crystal  space group  functional  reflectivity (450 nm) [%]  reflectivity (550 nm) [%]  reflectivity (633 nm) [%]  reflectivity (650 nm) [%]
Ca₄Pt₂Ag  #166  r2SCAN meta-GGA  43  63  60  58